We ran DD-r²SCAN on Ca on Hf's site next to S on O's site in monoclinic HfO2 (P21/c) (in its lowest form at each charge) (remark: not checked against measurements) and found that its algebraically smallest eigenvalue of P_ij, the elastic dipole tensor, in the +2 charge state with E_F at the valence-band edge (positive if the crystal expands) is 15.6 eV, its intermediate principal double-force moment of the defect (elastic dipole, positive = expansive), charge +2, Fermi level at the top of the valence band is 20.6 eV and its maximum principal elastic dipole, charge +2, E_F − E_VBM = 0 (positive for expansion) is 30.8 eV. We ran DFT-HSE06 on Ca on Al's site next to Ti on Al's site in wurtzite AlN (P63mc) (in its lowest form at each charge) (remark: not checked against measurements) and found that its algebraically smallest eigenvalue of P_ij, the elastic dipole tensor, in the -1 charge state with E_F at the valence-band edge (positive if the crystal expands) is 11.2 eV, its intermediate principal double-force moment of the defect (elastic dipole, positive = expansive), charge -1, Fermi level at the top of the valence band is 30.2 eV and its maximum principal elastic dipole, charge -1, E_F − E_VBM = 0 (positive for expansion) is 30.4 eV. When a pair made of oxygen-site nitrogen and gallium-site hafnium in β-Ga2O3 (in its lowest form at each charge) is calculated with DFT-HSE06 (remark: not checked against measurements), the lowest principal elastic dipole moment at charge 0 (positive sign: defect expands the lattice) is 10.5 eV, the intermediate eigenvalue of the elastic dipole tensor in charge state 0 (positive for lattice expansion) is 11.6 eV and the highest principal component of the elastic dipole tensor, P_max (charge state 0, positive for expansion of the host) is 13.8 eV. We ran DD-r²SCAN on a pair made of lanthanum-site yttrium and lanthanum-site hafnium in A-type La2O3 (in its lowest form at each charge) (remark: not checked against measurements) and found that its algebraically smallest eigenvalue of P_ij, the elastic dipole tensor, in the +1 charge state with E_F at the valence-band edge (positive if the crystal expands) is -15.2 eV, its intermediate principal double-force moment of the defect (elastic dipole, positive = expansive), charge +1, Fermi level at the top of the valence band is -13.8 eV and its maximum principal elastic dipole, charge +1, E_F − E_VBM = 0 (positive for expansion) is -4.0 eV. We ran DD-r²SCAN on C on Al's site next to Ga on Al's site in alpha-Al2O3 (R-3c) (in its lowest form at each charge) (remark: the supercell may bias an open shell's anisotropy; not checked against measurements) and found that its algebraically smallest eigenvalue of P_ij, the elastic dipole tensor, in the +3 charge state with E_F at the valence-band edge (positive if the crystal expands) is 2.1 eV, its intermediate principal double-force moment of the defect (elastic dipole, positive = expansive), charge +3, Fermi level at the top of the valence band is 3.3 eV and its maximum principal elastic dipole, charge +3, E_F − E_VBM = 0 (positive for expansion) is 36.5 eV. We ran DD-r²SCAN on a pair made of a sulfur substitutional and a magnesium substitutional in diamond (C) (in its lowest form at each charge) (remark: the spin is unsure) and found that its algebraically smallest eigenvalue of P_ij, the elastic dipole tensor, in the +2 charge state with E_F at the valence-band edge (positive if the crystal expands) is 30.0 eV, its intermediate principal double-force moment of the defect (elastic dipole, positive = expansive), charge +2, Fermi level at the top of the valence band is 58.3 eV and its maximum principal elastic dipole, charge +2, E_F − E_VBM = 0 (positive for expansion) is 58.4 eV. When Al on Zn's site next to interstitial H in ZnTe (F-43m) (in its lowest form at each charge) is calculated with DFT-r2SCAN (remark: the pair may not be bound; not checked against measurements), the algebraically smallest eigenvalue of P_ij, the elastic dipole tensor, in the +2 charge state with E_F at the valence-band edge (positive if the crystal expands) is 8.0 eV, the intermediate principal double-force moment of the defect (elastic dipole, positive = expansive), charge +2, Fermi level at the top of the valence band is 8.0 eV and the maximum principal elastic dipole, charge +2, E_F − E_VBM = 0 (positive for expansion) is 9.8 eV. We ran DFT-r2SCAN on a pair made of chromium in an interstitial position and a gold substitutional in Si (in its lowest form at each charge) and found that its lowest principal elastic dipole moment at charge 0 (positive sign: defect expands the lattice) is 2.0 eV, its intermediate eigenvalue of the elastic dipole tensor in charge state 0 (positive for lattice expansion) is 2.0 eV and its highest principal component of the elastic dipole tensor, P_max (charge state 0, positive for expansion of the host) is 11.6 eV. When Si on Hf's site next to Si on Hf's site in HfZrO4 (Pc) (an ordered alloy, in its lowest form at each charge) is calculated with DFT-HSE06 (remark: not checked against measurements), the lowest principal elastic dipole moment at charge 0 (positive sign: defect expands the lattice) is -28.0 eV, the intermediate eigenvalue of the elastic dipole tensor in charge state 0 (positive for lattice expansion) is -16.1 eV and the highest principal component of the elastic dipole tensor, P_max (charge state 0, positive for expansion of the host) is 7.8 eV. We ran DD-r²SCAN on a pair made of silicon-site phosphorus and silicon-site boron in sinoite (Si2N2O) (in its lowest form at each charge) (remark: the supercell may bias an open shell's anisotropy; not checked against measurements) and found that its algebraically smallest eigenvalue of P_ij, the elastic dipole tensor, in the +1 charge state with E_F at the valence-band edge (positive if the crystal expands) is -20.3 eV, its intermediate principal double-force moment of the defect (elastic dipole, positive = expansive), charge +1, Fermi level at the top of the valence band is -14.7 eV and its maximum principal elastic dipole, charge +1, E_F − E_VBM = 0 (positive for expansion) is -12.6 eV. When a pair made of a missing tantalum atom and tantalum-site niobium in rock-salt TaC (in the lowest form on its migration path) is calculated with RPBE (remark: a rival form or path lies close; not checked against measurements), the lowest eigenvalue of the elastic dipole tensor (positive for lattice expansion) is -4.9 eV, the middle principal value of the elastic dipole tensor P_ij (positive = expands the crystal) is -4.4 eV and the elastic dipole tensor, max. principal value (> 0 for expansion) is -4.4 eV. We ran DFT-r2SCAN on a pair made of fluorine in an interstitial position and a gallium substitutional in Ge (in its lowest form at each charge) and found that its lowest principal elastic dipole moment at charge 0 (positive sign: defect expands the lattice) is 4.5 eV, its intermediate eigenvalue of the elastic dipole tensor in charge state 0 (positive for lattice expansion) is 4.8 eV and its highest principal component of the elastic dipole tensor, P_max (charge state 0, positive for expansion of the host) is 13.5 eV. We ran DD-r²SCAN on a pair made of indium-site tungsten and oxygen-site nitrogen in c-In2O3 (in its lowest form at each charge) (remark: the pair may not be bound; not checked against measurements) and found that its algebraically smallest eigenvalue of P_ij, the elastic dipole tensor, in the +4 charge state with E_F at the valence-band edge (positive if the crystal expands) is 5.4 eV, its intermediate principal double-force moment of the defect (elastic dipole, positive = expansive), charge +4, Fermi level at the top of the valence band is 10.8 eV and its maximum principal elastic dipole, charge +4, E_F − E_VBM = 0 (positive for expansion) is 11.7 eV. We ran DFT-PBEsol on interstitial Br in rhombohedral LaAlO3 (R-3c) (in the lowest form on its migration path) (remark: rough, as the host's stress is far from linear; a rival form or path lies close; depends on the cell's size; not checked against measurements) and found that its algebraically smallest eigenvalue of P_ij, the elastic dipole tensor, in the +1 charge state with E_F at the valence-band edge (positive if the crystal expands) is 30.3 eV, its intermediate principal double-force moment of the defect (elastic dipole, positive = expansive), charge +1, Fermi level at the top of the valence band is 37.8 eV and its maximum principal elastic dipole, charge +1, E_F − E_VBM = 0 (positive for expansion) is 51.6 eV. We ran DFT-r2SCAN on interstitial Au in cubic Sc2O3 (Ia-3) (in the lowest form on its migration path) (remark: a rival form or path lies close; not checked against measurements) and found that its algebraically smallest eigenvalue of P_ij, the elastic dipole tensor, in the +1 charge state with E_F at the valence-band edge (positive if the crystal expands) is 11.9 eV, its intermediate principal double-force moment of the defect (elastic dipole, positive = expansive), charge +1, Fermi level at the top of the valence band is 17.5 eV and its maximum principal elastic dipole, charge +1, E_F − E_VBM = 0 (positive for expansion) is 21.0 eV. When boron in an interstitial position in GaSb (in the lowest form on its migration path) is calculated with DFT-HSE06 (remark: a rival form or path lies close; not checked against measurements), the algebraically smallest eigenvalue of P_ij, the elastic dipole tensor, in the +1 charge state with E_F at the valence-band edge (positive if the crystal expands) is -1.3 eV, the intermediate principal double-force moment of the defect (elastic dipole, positive = expansive), charge +1, Fermi level at the top of the valence band is -1.3 eV and the maximum principal elastic dipole, charge +1, E_F − E_VBM = 0 (positive for expansion) is 15.2 eV.